We ran HSE06 hybrid DFT on an added F atom (bonded to 1 Ga at 1.86 Å and 1 Zn at 2.06 Å with an angle of 126°; 3.9 Å into the amorphous InGaZnO4 from the interface) at an O vacancy with added 2 F (charge 0; 2.9 Å into the amorphous InGaZnO4 from the interface) in a stack of amorphous SiO2 on amorphous InGaZnO4 (model 2) (remark: one small model of the interface; includes a wider rearrangement of the stack) and found that its ground-state intrinsic atomic orbital (IAO) charge on the fluorine atom is -0.59 e. We ran HSE06 hybrid DFT on an added F atom (bonded to 1 Ga at 1.88 Å and 1 In at 2.27 Å with an angle of 128°; 2.6 Å into the amorphous InGaZnO4 from the interface) at an O vacancy with added F (charge +1; 2.6 Å into the amorphous InGaZnO4 from the interface) in a stack of amorphous HfO2 on amorphous InGaZnO4 (remark: one small model of the interface; includes a wider rearrangement of the stack) and found that its ground-state intrinsic atomic orbital (IAO) charge on the fluorine atom is -0.48 e.